Computed values

* Pt5PbSi (P4/mmm, #123), As_Si, substitution level 1/4: GGA-PBEsol density of states N(E) averaged over approximately EF ± 0.4 eV 0.253 states/eV per atom
* CaRh2GaGe(100) (I4mm, #107), 8.3 Å thick: r²SCAN surface energy per unit area 1.58 J m-2
* Cd8Se5Te3 (P3m1, #156), neutral Va_Cd (site 2 of 8), 48-atom supercell: BEEF-vdW (remark: doubtful: the moment doesn't fit the electron count, so bands are partly filled on this k-mesh) calculated energy gap between occupied and unoccupied states 0.000 eV
* CaF2 (Fm-3m), Hf substituting for Ca, 1 in 8: HSE energy of substitution 5.47 eV